ordered GaInTe₂.₅Se₀.₅ (Cm, no. 8)
functional: r²SCAN+D3(BJ)
effective mass of electrons: 0.12 m_0

Rb₄Cs₂OTe₂ (C2/m, no. 12)
functional: DFT-PBEsol
G_VRH: 8.52 GPa
Young's modulus (Voigt–Reuss–Hill average): 21.55 GPa
maximum zone-centre phonon frequency ω_max of the modelled cell: 252.8 cm⁻¹
mixing energy relative to Cs₆OTe₂ and Rb₆OTe₂ in the P3̄m1 structure: 4.284 meV atom⁻¹
VRH Poisson's ratio: 0.264
longitudinal sound velocity v_l (polycrystalline): 2.483 km s⁻¹

CuPdHf (P4/nmm, no. 129)
functional: DFT-r2SCAN
volume per atom: 16.0 Å^3/atom

TiZrTa2Ge2 (I4mm)
functional: r²SCAN-L
volume per atom: 18.0 Å^3/atom